| crystal | symmetry | case | method | theoretical energy band gap [eV] | experimental value |
|---|---|---|---|---|---|
| tetragonal Ti$_{3}$Pd | I4/mmm | - | OFR2 | 0.00 | - |
| rhombohedral nickel stannate (NiSnO$_{3}$) | R$\bar{3}$ | - | DFT-HSE06 | 3.37 | - |
| tetragonal BeZnS$_{2}$ | P$\bar{4}$m2 | - | mBEEF | 3.91 | - |
| Al3GaSb2Bi2 | Fmm2 | -3% uniaxial strain along [010] | CAM-B3LYP+SOC | 2.41 | - |
| tetragonal AlB$_{4}$N$_{5}$ | I$\bar{4}$m2 | +2% uniaxial strain along [110] | r2SCANh | 4.53 | - |
| Rb4AuI2Cl | P2/m | - | DSH | 5.00 | - |
| tetragonal Sr$_{2}$CuN$_{2}$ | I4/mmm | - | PBEsol+SOC | 0.00 | - |
| MgCdSTe | Pmm2 | -3% biaxial strain in the (001) plane | DFT-HSE06 | 1.71 | - |
| Bi2Te3 | R-3c | - | optPBE-vdW | 0.38 | Bi2Te3 (Sb2Te3 type): band gap = 0.13 eV (single crystal, 290 K, indirect, nearly intrinsic crystal, optical transmission) |
| Cu3VSSe3 | R3m | - | DFT-HSE06 | 1.77 | - |
| SC16 gallium(III) arsenide | - | +2% uniaxial strain along [001] | DFT-r2SCAN | 0.00 | unstrained GaAs (phase not stated): band gap = 1.42 eV (crystalline material) |
| rhombohedral KLuTe$_{2}$ | R$\bar{3}$m | - | HSE12s | 2.06 | - |
| rhombohedral Li$_{2}$TaBiO$_{6}$ | R3 | - | DFT-HSE06 | 3.27 | - |
| MgGa2SnN4 | I-42m | - | DFT (LDA) | 1.40 | - |
| monoclinic KMgCuSe$_{2}$ | P2/c | at 6 GPa | DFT-PBEsol | 1.59 | - |
| PbBe3TeSSe2 | Cm, no. 8 | - | DFT-r2SCAN | 1.70 | - |